orthorhombic Eu$_{2}$O$_{2}$(CO$_{3}$) (Cmcm) by HSE06 -> calculated band gap 3.27 eV
tetragonal Ag$_{2}$AuPSe$_{4}$ (I-4) by r2SCAN+rVV10 -> mean Bader basin volume (Ag) 23.1 Å³, mean Bader basin volume (Au) 26.4 Å³, mean Bader basin volume (P) 15.8 Å³, mean Bader basin volume (Se) 26.8 Å³
cubic RbNpO$_{3}$ (Pm-3m) by r2SCAN+U -> energy of formation -2.90 eV per atom
monoclinic Ba$_{20}$RhRu$_{11}$O$_{48}$ (Pm) by HSE06 -> calculated band gap 0.55 eV
hexagonal Mg$_{3}$Au (P6$_{3}$/mmc) by r2SCAN -> mean Bader basin volume (Mg) 7.8 Å³, mean Bader basin volume (Au) 56.7 Å³
trigonal Rb$_{2}$LiCoH$_{6}$ (P-3m1) by r2SCAN -> mean Bader charge (Rb) 0.81 e, mean Bader charge (Li) 0.87 e, mean Bader charge (Co) 0.42 e, mean Bader charge (H) -0.48 e
Cs2CrBr2Cl4 (Fmmm) by r2SCAN+U+rVV10 -> volume 29.4 Å³ per atom
Y4Pd2Zn5 (P2/m) by r2SCAN -> permittivity at 633 nm (ε1) -8.3, permittivity at 633 nm (ε2) 14
monoclinic MgHgSe$_{2}$ (Cm) by HSE06 -> calculated band gap 1.54 eV
monoclinic LiSrNpO$_{5}$ (C2/c) by r2SCAN+SOC -> valence spin splitting 0.00 meV, valence spin splitting coefficient α 0.00 eV Å, conduction spin splitting 0.00 meV, conduction spin splitting coefficient α 0.00 eV Å
Sr3Rh2O7 (I4/mmm) by r2SCAN -> reflectance (450 nm) 24 %, reflectance (550 nm) 27 %, reflectance (633 nm) 25 %, reflectance (650 nm) 23 %
hexagonal BaCaPd$_{8}$B$_{2}$ (P6/mmm) by r2SCAN -> resistivity times mean free path along worst axis 27.5 ×10⁻¹⁶ Ω m²
SrSn4Te5 (Immm) by r2SCAN+rVV10 -> elastic constant (C11) 78.8 GPa, elastic constant (C12) 4.4 GPa, elastic constant (C13) 47.4 GPa, elastic constant (C22) 124 GPa, elastic constant (C23) 5.0 GPa, elastic constant (C33) 80.5 GPa
tetragonal Y$_{5}$Cu$_{2}$In (I4/mcm) by r2SCAN -> calculated band gap 0.00 eV
monoclinic Ca$_{2}$AlSn (P2$_{1}$/m), 119Sn Mössbauer effect by r2SCAN -> isomer shift against CaSnO3 or SnO2 (Sn) 1.85 mm/s, quadrupole splitting (Sn) 0.18 mm/s, field gradient Vzz (Sn) -2.15 ×10²¹ V/m², field gradient's asymmetry (Sn) 0.14
ZrRu2Si2 (I4/mmm) by r2SCAN -> volume 15.5 Å³ per atom